Simulation summary

Calculations on a substitutional H on an O site in amorphous tin zinc oxide (Sn/Zn = 1/1) (charge -1, with H bonded to Sn at 1.73 Å, and 2.91 Å from the nearest O) with DFT-r2SCAN (remark: a learned potential made the glass; this method's wavenumbers just missed their lab check) yield a top harmonic frequency among the H vibrations of 1797 1/cm and a q$_{Bader}$(H) of -0.38 e. With RPBE-D3//r2SCAN+rVV10, we obtain for EtSH adsorbed on α-quartz SiO2(10-10) with 7.6 vicinal silanols per nm² (coverage 0.76 per nm², intact) (remark: the same calculation in r2SCAN+rVV10 missed its lab check) an energy of adsorption, negative when adsorption is favorable of -0.47 eV. With DFT-r2SCAN, we obtain for a free-standing [110] nanowire (d = 0.86 nm) of AlNb$_{3}$ (Pm-3n) (24 atoms per repeat, as Al6Nb18, 300 K, current along the wire) (remark: not checked against measurements; magnetic here, unlike the bulk, perhaps spuriously; functionals differ widely on its moments) a ballistic conductance G$_{b}$ of 0.972 G₀, a specific ballistic conductance G$_{b}$/A of 0.131 ×10¹⁵ S/m², a ballistic conductance per area normalized to the bulk value of 0.131, a (σ/τ)/(σ/τ)_bulk at equal constant τ of 0.0532 and a majority-spin fraction of the ballistic conductance of 49 %. With rev-vdW-DF2, we obtain for the reaction SiI* + H* → HI* + Si* on Si-terminated HfSi(210) (axes b < c < a) (remark: this method missed its lab check; the path's real top is probably higher; only an estimate, as no saddle converged) a ΔE‡ from the separately adsorbed reactants of 1.19 eV. Calculations on an ordered monolayer of the silanetriol C18H40O3Si (O-H* + R-Si(OH)3 → O-Si(OH)2R* + H2O, R = octadecyl) on hydroxyl-terminated α-Al$_{2}$O$_{3}$(1-102) (4.1 terminal + 4.1 bridging OH per nm²) (4.11 molecules per nm², 1 per cell) with rev-vdW-DF2 (remark: this kind of calculation missed its lab check; the silanes aren't cross-linked) yield a d$_{SAM}$ (top uncoated-surface atom to top adsorbate atom, excl. H) of 17.2 Å. Calculations on the reaction Ti-O + CH3OH → Ti-OCH3 + H-O of one molecule with one Ti-O bond in amorphous phase of TiO$_{2}$ (at one 1.97 Å bond picked as typical, with the attacked Ti bonded to 6 O, and the leaving O to 3 Ti at angles of 102° and 145° to the bond, at the transition state) with r2SCAN+rVV10 (remark: a learned potential made the glass; other bonds change too; the attacked bond doesn't fully break) yield a q$_{Bader}$(attacked Ti) of 2.28 e, a partial charge (Bader) on the leaving O of -1.22 e, a q$_{Bader}$(O of the molecule) of -1.22 e and a q$_{Bader}$(transferred H) of 0.65 e. Calculations on Ni randomly substituted for Ti in TiSi$_{2}$ (Fddd) (2.9 per 100 lattice sites, or 9% of the Ti sites) with LDA on PBEsol geometries yield a density of states at the Fermi level of 0.37 states/(eV atom). Calculations on Ag diffusion by exchange with a vacancy in Mo$_{3}$Si (Pm-3n) (on Mo's site, paired with a vacancy of Mo) with DFT-r2SCAN (remark: not checked against measurements; an upper bound; activation energies built on it missed their lab check) yield a migration barrier E$_{m}$ (∥ [010]) of 3.39 eV, an upper bound on the migration barrier for three-dimensional diffusion of 3.68 eV and a maximum saddle-point energy of the dopant-moving jumps, with the lowest dopant–vacancy pair as zero of 1.85 eV. With rev-vdW-DF2, we obtain for the reaction (CH3)2NNH2* → N(CH3)2* + NH2* on Ru(0001) precovered with 1.3 cod per nm² (1.59 nm² cell, cod: 1,5-cyclooctadiene) (remark: this method missed its lab check on clean surfaces' barriers) a forward activation barrier from the adsorbed reactant of 0.28 eV. Calculations on the $\mathrm{Sn_{Ga}}$-$\mathrm{O_{As}}$ associate in ZB GaAs (charge +1, spin 1/2, about C3v symmetry, nucleus: As with 4 Ga at 2.45 to 2.46 Å, 6.26 Å from the atom with the most spin, mean of 3 alike) with PBEsol on HSE06 geometries (remark: this charge is never the stable one; the isotropic part lacks core polarization; in a test radical the isotropic part was over 25% off the all-electron value) yield an isotropic part of the ⁷⁵As hyperfine interaction of 20.0 MHz and a b(⁷⁵As) (anisotropic hf term, A∥ = a + 2b) of 8.06 MHz. Calculations on Ni on Ti's site in tetragonal SrTiO3 (I4/mcm) (charge -1, spin 1/2, about C1 symmetry, nucleus: Ti with 6 O at 1.84 to 2.04 Å, 3.88 Å from the atom with the most spin, mean of 2 alike) with DFT-HSE06 (remark: hardly checked against measurements for such a metal; some of the distortion may be the host's own) yield a ⁴⁷Ti principal hyperfine coupling constant (smallest in magnitude) of -5.90 MHz, a ⁴⁷Ti principal hyperfine coupling constant (intermediate in magnitude) of -5.95 MHz, a largest-magnitude principal value of the ⁴⁷Ti hyperfine tensor of -8.76 MHz and a core spin-polarisation contribution to the ⁴⁷Ti Fermi contact term of 0.90 MHz. With HSE06 on r2SCAN geometries, we obtain for Cd on Al's site at the Sb core of the 30° Shockley partial in AlSb (F-43m) (Burgers vector 1/6⟨112⟩, line along ⟨110⟩, glide plane (111), core structure: glide set, with its core atoms paired along the line, one defect per 17.5 Å of line) (remark: the same calculation in r2SCAN missed its lab check in Si; includes the potential of a charged line, which depends on the cell) a defect–dislocation binding energy for q = -1, positive for attraction of 0.45 eV. With optB86b-vdW on r2SCAN geometries, we obtain for Na diffusion by exchange with a vacancy in AlOs (Pm-3m) (on Al's site, paired with a vacancy of Al) (remark: not checked against measurements; a lower, disordered structure isn't counted; in the lowest pair an atom of Os has filled the Al vacancy and left its own site empty) a vacancy–solute binding energy, positive for attraction of 0.64 eV. Calculations on a Ga atom (bonded to 4 O; 3.94 Å from the defect) at interstitial H (charge +1; as a hydroxyl; nearest metals In at 2.6 Å, In at 2.6 Å, In at 2.6 Å, Ga at 2.7 Å and In at 2.8 Å) in amorphous InGaZnO_x (In/Ga/Zn molar ratio 3/1/1) with HSE06 on r2SCAN geometries (remark: such values missed their lab check; a learned potential made the glass; includes a lasting rearrangement of the glass) yield a ⁷¹Ga NMR quadrupolar coupling parameter C_Q of -15.0 MHz. Calculations on the dissociation of MoO$_{2}$Br$_{2}$* into MoOBr$_{2}$* and O* on the Si-terminated (112) surface of tetragonal MoSi$_{2}$ precovered with 16.9 Si/nm² (1.24 nm² cell) with r2SCAN+rVV10//rev-vdW-DF2 (remark: the same calculation in rev-vdW-DF2 missed its lab check on clean surfaces' barriers; the surface itself rearranges; the layer rearranges into a lower form than its reference; the layer has a lower arrangement that the search missed; the barrier may be too high, as the path starts above the reactants' lowest state; counts from the reactant's rearranged layer; the top may be too high, as its layer is in a higher form than the reactant's) yield a forward activation barrier from the adsorbed reactant of 0.64 eV. With DFT-HSE06, we obtain for $\mathrm{Ca_{Ga}}$ in zinc-blende GaSb a closest calcium–antimony distance, charge state 0 of 2.92 Å, an off-centre displacement of the Ca atom at charge 0 of 1.08 Å, a closest calcium–antimony distance, charge state -1 of 2.93 Å and an off-centre displacement of the Ca atom at charge -1 of 2.24 Å. With r2SCAN molecular dynamics, we obtain for one impact of a neutral 25 eV Ar atom on fluorinated monoclinic HfO2(-111), with 18.3 F per nm², after 2.3 exchanges per nm² of O for 2 F (incident along the normal, on a line that passes 1.32 Å from F 1.0 Å above the top and 0.56 Å from Hf 0.5 Å below the top, slab at 0 K, depths below the host's highest atom, negative above it) (remark: the total energy wasn't well conserved; one trajectory, not a mean) a ΔE$_{pot}$ at 532.6 fs of 5.26 eV. Calculations on nitrogen diffusion along the CSL heterointerface of Cu(111) and Ta-terminated TaN(0001) in the WC structure (matched at 4:3 surface cells, rotated by 30°, TaN strained by -0.6% and -0.6%) with DFT-r2SCAN (remark: this method missed its lab check; an idealized interface) yield an E(substitutional N) − E(most stable N state there) of 0.35 eV and an energy penalty for interstitial occupancy by N relative to its most stable state there of 0.00 eV. Calculations on an O atom (bonded to 3 Ga at 1.85 to 1.98 Å) in amorphous In-Ga oxide (In:Ga = 1:5) (defect-free, quenched sample 7) with LAK on r2SCAN geometries (remark: such values missed their lab check; a learned potential made the glass) yield a ¹⁷O quadrupole coupling C_Q (eQV_zz/h) of 5.07 MHz. With r2SCAN+rVV10, we obtain for the etch step (*Si)SiI3 + I2(g) → *SiI + SiI4(g) (I2 breaking the last Si-Si back bond; once the site has reacted with 2 HI) on H-terminated Si(100)-(2×1) (one H per dimer atom) (1.18 nm² cell) (remark: may include the relief of strain in an etched pit) a Δμ$_{⊥}$ per cell (outward positive, post-step minus pre-step surface, any gas product gone) of 0.06 e Å. With ωB97M-V//r2SCAN+rVV10, we obtain for the reaction Hf(Me2amd)2* + 2 F* → Hf vacancy + HfF2(Me2amd)2(g) (Me2amd = N,N'-dimethylacetamidinate) at a top Hf atom (originally bonded to 6 F; already out on the surface, 6.3 Å from its lattice site) on fluorinated monoclinic HfO2(-111), with 18.3 F per nm² (in a rebuilt form of the surface, 1.31 nm² cell) (remark: not checked against measurements; includes a rearrangement of the surface; the surface has many rebuilt forms, and lower ones may exist; the surface is metastable, as it has a lower form) an energy change on desorption of the etch product of 4.03 eV. With rev-vdW-DF2, we obtain for the band of the O-H stretch of OH bonded to two Zr (4 modes per cell) at the reacting site before the step O-H* + HfCl4 → O-HfCl3* + HCl on ZrO$_{2}$(001) (monoclinic, hydroxylated, 7.5 bridging OH/nm²) (1.1 nm² cell) (remark: not checked against measurements) an I$_{IR}$ per cell (E ⊥ surface) of 39 km/mol. Calculations on $\mathrm{Ce_{B}}$ in zinc-blende BN (in the growth that favours it most, with chemical potentials relative to the elements of -2.07 eV for Ce and -1.16 eV for B) with r2SCAN with HSE06 band edges (remark: not converged with the cell's size; an unsure finite-size correction; not checked against measurements) yield a defect formation energy of the +2 charge state for E$_{F}$ at the valence band edge of 10.27 eV. With DFT-r2SCAN, we obtain for an O atom (bonded to 1 In and 2 Ga; 1.94 Å from the defect) at interstitial H (charge -1; as a hydroxyl; nearest metals Zn at 2.6 Å, Ga at 2.7 Å, In at 2.7 Å, In at 2.7 Å and Zn at 3.1 Å) in amorphous InGaZnO_x (In/Ga/Zn molar ratio 2/1/1) (remark: such values missed their lab check; a learned potential made the glass; it may ionize in a larger cell; metals trap two of the electrons, and in HSE06 such forms are almost never as stable as charge +1) a ¹⁷O quadrupole coupling C_Q (eQV_zz/h) of 5.24 MHz and an asymmetry parameter of the nuclear quadrupole interaction of 0.23. Calculations on SiF$_{4}$ on clean β-Si$_{3}$N$_{4}$(0001) (coverage 0.67 per nm², reacted: split into SiF3 (on N and Si) and F (on Si), 1 Si-F bond opened) with rev-vdW-DF2//r2SCAN+rVV10 (remark: not checked against measurements; the surface is metastable, as it has a lower form; other products may be lower) yield an E$_{ads}$ for reactive adsorption from the gas phase (negative if exothermic) of -3.60 eV. With LDA on r2SCAN+rVV10 geometries, we obtain for the Pt(111)/w-Al$_{0.67}$Sc$_{0.33}$N(0001)/Pt(111) capacitor in short circuit (8 cation planes thick, ordered alloy with zigzag chains of the rarer cation, fcc Pt strained to fit the film, abrupt single-domain model, with Sc in place of all the outermost cations at its top interface, polarized toward the top interface) (remark: not checked against measurements; a band edge may be pinned at the Fermi level) a Φ$_{n}$(top interface) − Φ$_{n}$(stoichiometric top interface) of 0.76 eV. With DFT-HSE06, we obtain for the $\mathrm{V_{O}}$-$\mathrm{Li_{Ga}}$ associate in beta-Ga$_{2}$O$_{3}$ (charge +2, spin 1, on the Ga site with 4 O at a mean 1.84 Å and the O site with 3 Ga at a mean 1.91 Å, about Cs symmetry, nucleus: Li with 3 O at 1.76 to 1.84 Å, part of the defect, 1.84 Å from the atom with the most spin) a p-orbital spin population in the atom's PAW sphere of -0.002 electrons. With HISS, we obtain for As replacing Ga near the interface between a HfO$_{2}$ overlayer and GaAs(110) (1.1 Å into the GaAs from interface 2, the lower (110) face of GaAs against HfO2, at a site bonded to 3 As + 1 O) (remark: one site in one model; the same calculation in HSE06 missed its lab check) a spacing of the (q/q−1) and (q+1/q) charge transition levels, U_eff = ε(q/q−1) − ε(q+1/q), at q = +1 of -0.41 eV. Calculations on an O atom (bonded to 2 In, 1 Ga and 1 Zn; 3.65 Å from the defect) at an O vacancy holding one H (charge -1; as H on metal; the missing O was bonded to 1 In, 1 Ga and 1 Zn; nearest metals Ga at 1.7 Å, Zn at 1.7 Å, In at 2.4 Å, Ga at 2.6 Å and In at 2.9 Å) in InGaZnO$_{4}$ (amorphous) with HSE06 on r2SCAN geometries (remark: such values missed their lab check; a learned potential made the glass; it may ionize in a larger cell; metals trap two of the electrons, and in HSE06 such forms are almost never as stable as charge +1) yield a ¹⁷O quadrupole coupling C_Q (eQV_zz/h) of 1.49 MHz. With PBEsol on r2SCAN geometries, we obtain for Ge migration by the vacancy mechanism in PtAl2 (Fm-3m) (on Al's site, paired with a vacancy of Al) (remark: the same calculation in r2SCAN missed its lab check) an activation energy for diffusion with a frozen-in vacancy concentration of 1.04 eV. Calculations on the reaction Ir(C2H4)2(acac)* → Ir(C2H4)(acac)* + C2H4* on Ir(111) precovered with 5.6 NH per nm² (1.61 nm² cell, acac: acetylacetonate) with harmonic transition-state theory on RPBE//rev-vdW-DF2 (remark: the layer has a lower arrangement that the search missed; the layer rearranges into a higher form than its reference, and a lower one may exist; the search may have missed a lower arrangement of the layer; any barrier to entering the layer is left out; may be too fast, as any rise to the separated fragments isn't counted) yield a log10 γ (reaction probability per gas-phase collision with the surface, no blocking by the layer, 300 °C) of -29.3. Calculations on the reaction Al(CH3CH(CH2)CH3)(Me-amd)* → Al(CH3CH(CH2)CH3)* + Me-amd* on Al-terminated NiAl(100) (Me-amd: N,N'-dimethylacetamidinate) with RPBE//rev-vdW-DF2 (remark: this method puts whole depositions too far uphill) yield an energy of reaction with all species adsorbed separately of -0.51 eV.